[r²SCAN] Zr2BiAs (space group P6_3/mmc): density of states at the Fermi energy including spin-orbit interaction = 0.27 per eV per atom
[r²SCAN] Ca2Co3Ir2B4 (space group Fmmm): density of states at the Fermi energy including spin-orbit interaction = 0.53 per eV per atom, SOC-corrected cohesive energy = 5.47 eV atom⁻¹
[r²SCAN] Y4IrAu3 (space group P4/mmm): density of states at the Fermi energy including spin-orbit interaction = 0.58 per eV per atom
[r²SCAN] NbRhAu (space group I4mm): density of states at the Fermi energy including spin-orbit interaction = 0.60 per eV per atom
[r²SCAN] Pd5SbTe (space group P4/mmm): density of states at the Fermi energy including spin-orbit interaction = 0.57 per eV per atom
[r²SCAN+rVV10] CsCuZrTeS2 (space group Cmcm): density of states at the Fermi energy including spin-orbit interaction = 0.05 per eV per atom
[r²SCAN+rVV10] ordered SnSb0.5As0.5 (space group R3m): density of states at the Fermi energy including spin-orbit interaction = 0.40 per eV per atom
[r²SCAN] Ta4NiAl (space group P4/mcc): density of states at the Fermi energy including spin-orbit interaction = 0.69 per eV per atom, SOC-corrected cohesive energy = 6.61 eV atom⁻¹
[r²SCAN+rVV10] TaVCSe2 (space group P3m1): density of states at the Fermi energy including spin-orbit interaction = 0.19 per eV per atom
[r²SCAN] WRh4Pt7 (space group P-1): density of states at the Fermi energy including spin-orbit interaction = 1.21 per eV per atom, SOC-corrected cohesive energy = 5.51 eV atom⁻¹
[r²SCAN] La4Pd12Pt (space group Im-3m): density of states at the Fermi energy including spin-orbit interaction = 0.20 per eV per atom
[r²SCAN] Ti2CuAu (space group P4mm): density of states at the Fermi energy including spin-orbit interaction = 0.53 per eV per atom
[r²SCAN] Mg3Pt4Ge4 (space group Immm): density of states at the Fermi energy including spin-orbit interaction = 0.29 per eV per atom
[r²SCAN] UVC2 (space group Pnma): density of states at the Fermi energy including spin-orbit interaction = 0.95 per eV per atom
[r²SCAN] Pd5Te2 (space group C2/c): density of states at the Fermi energy including spin-orbit interaction = 0.37 per eV per atom
[r²SCAN] Ba3LaBi2O9 (space group P-3m1): density of states at the Fermi energy including spin-orbit interaction = 0.13 per eV per atom
[r²SCAN] Ba3SmIr2O9 (space group P63/mmc) (remark: 4f levels left out): density of states at the Fermi energy including spin-orbit interaction = 0.32 per eV per atom
[r²SCAN] Ce2PuN2Te2 (space group C2/m): density of states at the Fermi energy including spin-orbit interaction = 0.56 per eV per atom
[r²SCAN+rVV10] BaAg4Sb3 (space group P4/mmm): density of states at the Fermi energy including spin-orbit interaction = 0.28 per eV per atom
[r²SCAN+rVV10] Ag3IrCl8 (space group C222): density of states at the Fermi energy including spin-orbit interaction = 0.42 per eV per atom
[r²SCAN] CaPd9Sn2 (space group P4/mmm): density of states at the Fermi energy including spin-orbit interaction = 0.48 per eV per atom
[r²SCAN] NiBiSb (space group Pmn21): density of states at the Fermi energy including spin-orbit interaction = 0.48 per eV per atom
[r²SCAN] MgPdPtCu (space group F-43m): density of states at the Fermi energy including spin-orbit interaction = 0.20 per eV per atom
[r²SCAN] Ba2MgPt4Sn3 (space group P-4m2): density of states at the Fermi energy including spin-orbit interaction = 0.55 per eV per atom
[r²SCAN] Ti2RhIr (space group P4/mmm): density of states at the Fermi energy including spin-orbit interaction = 0.96 per eV per atom, SOC-corrected cohesive energy = 6.10 eV atom⁻¹
[r²SCAN] Y2Ir5AlB2 (space group P4/mbm): density of states at the Fermi energy including spin-orbit interaction = 0.17 per eV per atom, SOC-corrected cohesive energy = 6.46 eV atom⁻¹
[r²SCAN] Zr3NiIrCuAl3 (space group P-6): density of states at the Fermi energy including spin-orbit interaction = 0.29 per eV per atom, SOC-corrected cohesive energy = 5.45 eV atom⁻¹
[r²SCAN] MgAu6Zn12 (space group R-3): density of states at the Fermi energy including spin-orbit interaction = 0.24 per eV per atom
[r²SCAN] Mg14HfSn (space group Amm2): density of states at the Fermi energy including spin-orbit interaction = 0.43 per eV per atom
[r²SCAN] Hf4V2C3S3 (space group C2/c): density of states at the Fermi energy including spin-orbit interaction = 0.27 per eV per atom, SOC-corrected cohesive energy = 6.65 eV atom⁻¹
[r²SCAN+rVV10] Sn4SbAs2 (space group I-42m): density of states at the Fermi energy including spin-orbit interaction = 0.32 per eV per atom
[r²SCAN+U] Fe2PtO6 (space group Pnnm): density of states at the Fermi energy including spin-orbit interaction = 0.31 per eV per atom